First-principles data

- fcc Cu (111) on top of cubic Pd13Te3 (111): r²SCAN+rVV10 ideal work of separation 2.89 J m⁻², shortest interfacial contact distance 2.42 Å, contact potential Vc 0.303 eV